{"formula": "Pu₂CuSrN₄", "sg": "Cmcm, No. 63", "xc": "r²SCAN", "volume magnetization μ0M [T]": 0.70, "spin polarisation at the Fermi level [%]": 100}
{"formula": "NpCa₂K₃Se₆", "sg": "C2/m, No. 12", "xc": "r2SCAN+rVV10 shifted to the HSE06 gap", "589 nm refractive index along an indicatrix axis inclined at 16° to a": 2.38, "refractive index at 589 nm at 34° to the c axis": 2.47, "refractive index nb at 589 nm": 3.29}